Crystal; Symmetry; Functional; Remark; Total energy with respect to the CsCl structure type [meV per atom]
NiAl (nickel monoaluminide); No. 59; optB88-vdW; doubtful: it includes the strain energy of another functional's geometry; 62.45